Ca₂LuSbO₆ [R3̄, no. 148], neutral oxygen vacancy defect (Vac_O), 40-atom cell, from the pure elements; PBEsol; defect formation energy: 3.97 eV
Ge₂ZrF₈ [C2/m, no. 12], two-dimensional structure, 3 layers; vdW-DF3-opt2; ionization potential: 7.30 eV
Au₃CuIn₂Sn₆(101̄0) slab [P3̄m1, no. 164], 3.8 Å film; r2SCAN+D3(BJ); work function: 4.40 eV
rhombohedral perovskite LaAlO₃, ruthenium-for-aluminum substitution (Ru_Al), 1 in 8; r²SCAN (remark: doubtful: the run may have ended in a false, metastable or unconverged electronic or spin state); largest spin moment on one atom: 0.650 μB
Au₂SbTe(112̄0) slab [R3̄m, no. 166], 4.0 Å film; PBEsol (remark: doubtful); density of states within about 0.2 eV of the Fermi level: 0.460 states/eV per atom
CdMn₂Br₆ [P3̄1m, no. 162], two-dimensional structure, 2 layers; BEEF-vdW; largest spin moment on one atom: 4.454 μB
FeNi₄ [C2/m, no. 12]; PBEsol; density of states within about 0.2 eV of the Fermi level: 1.207 states/eV per atom; spin polarisation near the Fermi level: -72.30 %; largest spin moment on one atom: 2.615 μB
CsVSSe₂(010) slab [P1̄, no. 2], 19.7 Å film; PBEsol+DMFT; computed band gap: 0.00 eV
CaOBr, selenium-for-bromine substitution (Se_Br) in a sheet, 1 in 8; AM05; net spin moment of the cell: 1 μB; largest spin moment on one atom: 0.752 μB
Pt, substitutional magnesium impurity (Mg_Pt), 1 in 27; optB86b-vdW (remark: doubtful: it includes the strain energy of another functional's geometry); substitution energy: -2.53 eV
SmMn₆Ge₆ [P6/mmm, no. 191]; PBEsol (remark: doubtful); lattice constant a: 5.102 Å; lattice constant c: 8.063 Å
Pd₈AuIn₂(001) slab [Immm, no. 71], 6.0 Å film; r2SCAN+SOC; work function: 4.72 eV